First-principles data

At the r2SCAN-L level, Ga substituting for In in Y4InS2 (P21/m) (1 in 4) (remark: doubtful: it includes the strain energy of another functional's geometry) shows a substitutional energy of -0.1 eV.
At the DFT (PBEsol) level, Rb at the Cs position (Rb_Cs) in Cs2VCl4Br2 (I4/mmm) (1 in 8) shows a substitutional energy of 0.2 eV.
At the r2SCAN meta-GGA level, W at the Ta position (W_Ta) (site 2 of 2) in Ta3Ti2VC6 (P-1) (1 in 6) shows a substitutional energy of 1.6 eV.
At the r2SCAN+rVV10 level, Mo at the Cr position (Mo_Cr) in La2Cr2C3 (C2/m) (1 in 8) shows a substitutional energy of 0.0 eV.
According to DFT (PBEsol), As at the O position (As_O) in zircon-type GdVO4 (1 in 24) has a substitutional energy of 7.1 eV.
According to r2SCAN+D4, S at the F position (S_F) (site 1 of 3) in MgAu2F8 (C2/m) (1 in 24) (remark: doubtful: it includes the strain energy of another functional's geometry) has a substitutional energy of 3.7 eV.
According to DFT (PBEsol), Mg at the Ca position (Mg_Ca) in C15 CaRh2 (1 in 8) (remark: doubtful) has a substitutional energy of 0.4 eV.
According to r2SCAN meta-GGA, Ir at the Ti position (Ir_Ti) in Cr3Si-type Ti3Pt (1 in 24) has a substitutional energy of -1.4 eV.
According to SevenNet-l3i5 (machine-learned potential), S at the I position (S_I) (site 2 of 2) in EuLaI4 (C2/c) (1 in 16) has a substitutional energy of -1.0 eV.
At the DFT (PBEsol) level, vanadium at the Nb position in Heusler NbRu2Al (1 in 8) shows a substitutional energy of 0.2 eV.
According to r2SCAN meta-GGA, Mg at the Sr position (Mg_Sr) in Ba5Sr4Ca4 (P-1) (1 in 8) has a substitutional energy of 0.2 eV.
According to r2SCAN+D3(BJ), Na substituting for Li in LiSr2SiO4F (P21/m) (1 in 4) has a substitutional energy of 0.8 eV.